Task: estimate the hybrid DFT (HSE06) result for the (10-10) surface of AuCoS2 (space group R-3m) (3.8 Å film).
Answer: net magnetic moment 0.17 μB per atom

Task: estimate the hybrid DFT (HSE06) result for FeCo5Ni12 (space group #65).
Answer: net magnetic moment 1.20 μB per atom

Task: estimate the DFT (LDA) result for UFeAs2 (space group #129).
Answer: net magnetic moment 0.00 μB per atom

Task: estimate the DFT (r2SCAN) result for the (10-10) surface of Mg2MnPd3 (space group P-3m1) (3.8 Å film) (remark: not the ground state).
Answer: net magnetic moment 0.84 μB per atom

Task: estimate the HISS result for a (110)-oriented ScInMnSe3 surface (space group #63) (11.1 Å thick film) (remark: not the ground state).
Answer: net magnetic moment 0.83 μB per atom

Task: estimate the DFT (LDA) result for MnBiS2Cl (space group #62) (remark: not the ground state).
Answer: net magnetic moment 1.00 μB per atom

Q: What does optB88-vdW give for a (110)-oriented VFe4Pt5 surface (space group #123) (7.6 Å thick film) (remark: doubtful)?
A: The net magnetic moment is 1.40 μB per atom.

Q: What does DFT (LDA) give for a (100)-oriented V2Pd surface (space group #129) (5.9 Å thick film)?
A: The net magnetic moment is 0.56 μB per atom.

Task: estimate the PBEsol+SOC result for a (100)-oriented NdCo2B2 surface (space group #139) (3.5 Å thick film).
Answer: net magnetic moment 0.97 μB per atom

Task: estimate the HISS result for TiCr2TeS5 (space group #8).
Answer: net magnetic moment 0.50 μB per atom

Q: What does WC give for Co4FeNi3 (space group P-6m2)?
A: The net magnetic moment is 1.37 μB per atom.

Task: estimate the DFT (r2SCAN) result for Co2AgAl (space group P3m1).
Answer: net magnetic moment 0.91 μB per atom

Q: What does DFT (r2SCAN) give for Fe2Bi3SbF16 (space group #8)?
A: The net magnetic moment is 0.36 μB per atom.

Q: What does DFT (r2SCAN) give for the (010) surface of ZnVO3 (space group Cmcm) (20.3 Å film)?
A: The net magnetic moment is 0.20 μB per atom.

Task: estimate the TM result for KReCl6 (space group #225).
Answer: net magnetic moment 0.25 μB per atom

Q: What does OFR2 give for FeIrMnGa (space group #216)?
A: The net magnetic moment is 1.53 μB per atom.

Q: What does DFT-PBEsol give for ErRu2Sn (space group #139)?
A: The net magnetic moment is 0.89 μB per atom.

Q: What does DFT (r2SCAN) give for Mn2CoZn (space group #216)?
A: The net magnetic moment is 1.83 μB per atom.

Task: estimate the hybrid DFT (HSE06) result for a (11-20)-oriented Cr4AlGeC2 surface (space group #187) (4.3 Å thick film).
Answer: net magnetic moment 1.40 μB per atom

Task: estimate the hybrid DFT (HSE06) result for CaCu3Si4O12 (space group #204).
Answer: net magnetic moment 0.15 μB per atom

Task: estimate the BEEF-vdW result for FeCo4 (space group #164).
Answer: net magnetic moment 1.73 μB per atom
When Fe0.2Co0.8 (alloy) is measured, the saturation moment per atom is 1.95 μB.

Q: What does DFT (r2SCAN) give for the (010) surface of CoTiRhSe4 (space group Cm) (3.5 Å film)?
A: The net magnetic moment is 0.29 μB per atom.

Q: What does hybrid DFT (HSE06) give for a (11-20)-oriented NbV2C2 surface (space group #166) (7.5 Å thick film)?
A: The net magnetic moment is 0.17 μB per atom.

Task: estimate the r2SCAN+rVV10 result for a 2D form of CrPd2O6 (space group #12) (2 ML).
Answer: net magnetic moment 0.22 μB per atom

Q: What does DFT (r2SCAN) give for Ti4IrCo (space group #123)?
A: The net magnetic moment is 0.09 μB per atom.

Q: What does DFT (r2SCAN) give for Fe7InN2 (space group #225)?
A: The net magnetic moment is 1.76 μB per atom.

Task: estimate the SOGGA result for RhCoHgGa (space group #216).
Answer: net magnetic moment 0.05 μB per atom

Task: estimate the DFT (r2SCAN) result for EuAu2Ge2 (space group #69).
Answer: net magnetic moment 1.37 μB per atom

Q: What does PBEsol+SOC give for UV2O6 (space group P-31m)?
A: The net magnetic moment is 0.42 μB per atom.

Q: What does HISS give for a (100)-oriented TaFePt2 surface (space group #139) (5.7 Å thick film)?
A: The net magnetic moment is 0.81 μB per atom.

Task: estimate the DFT-PBEsol result for Pd2FePt3Co2Ni2 (space group #107).
Answer: net magnetic moment 0.90 μB per atom

Task: estimate the hybrid DFT (HSE06) result for a (110)-oriented MnRhCoZn surface (space group #216) (6.1 Å thick film).
Answer: net magnetic moment 1.58 μB per atom